Sc3Cu2Zn (space group P4/mmm) was studied in PBEsol, where its cell volume per atom equals 17 Å^3/atom.
Hg$_2$MgTe$_5$Zn$_2$ (space group C222$_1$, no. 20) was studied in SOGGA, where its cell volume per atom equals 31 Å^3/atom.
Within PET-OMat-S (machine-learned potential), Ag$_8$Cu (space group C2/m, no. 12) (+3% biaxial strain in the (100) plane) is found to have a cell volume per atom of 18 Å^3/atom.
AuInO$_2$ (space group R$\bar{3}$m, no. 166) was studied in r2SCAN, where its cell volume per atom equals 15 Å^3/atom.